Computed values

r2SCAN+SOC gives Na₂Se₃ (Pnma) a r2SCAN band gap with spin-orbit coupling of 0.79 eV. r2SCAN+SOC gives RbCuI₂Br₆ (P1̄) a r2SCAN band gap with spin-orbit coupling of 0.26 eV. r2SCAN+SOC gives NaBe₂(BO₃)F₂ (C2) a r2SCAN band gap with spin-orbit coupling of 6.80 eV. r2SCAN+SOC gives RbPdHBr₆ (P1̄) a r2SCAN band gap with spin-orbit coupling of 0.69 eV. r2SCAN+SOC gives SrNbF₇ (P2₁/m) a r2SCAN band gap with spin-orbit coupling of 5.35 eV. r2SCAN+SOC gives BaHfS₃ (C2/m) a r2SCAN band gap with spin-orbit coupling of 0.61 eV. r2SCAN+SOC gives stannite-type Cu₂CdGeTe₄ a r2SCAN band gap with spin-orbit coupling of 0.00 eV. r2SCAN+SOC gives TlSnHF6 (P1) a r2SCAN band gap with spin-orbit coupling of 4.68 eV. r2SCAN+SOC gives Sr2NH (R-3m) a r2SCAN band gap with spin-orbit coupling of 2.11 eV. r2SCAN+SOC predicts that Cs₂KSn₂F₇ (C2/m) has a r2SCAN band gap with spin-orbit coupling of 3.70 eV. r2SCAN+SOC gives NaAc(CN2)2 (I422) a r2SCAN band gap with spin-orbit coupling of 3.92 eV. r2SCAN+SOC predicts that Ba₂BiScS₅ (Cmc2₁) has a r2SCAN band gap with spin-orbit coupling of 1.08 eV. r2SCAN+SOC gives C10H13NO5Rh (P-1) a r2SCAN band gap with spin-orbit coupling of 2.30 eV. r2SCAN+SOC gives K2Ta4O11 (R-3c) a r2SCAN band gap with spin-orbit coupling of 3.74 eV. r2SCAN+SOC predicts that KBe4P3 (P4/mmm) has a r2SCAN band gap with spin-orbit coupling of 1.03 eV. r2SCAN+SOC predicts that Na₄RuH₆ (R3̄c) has a r2SCAN band gap with spin-orbit coupling of 2.33 eV.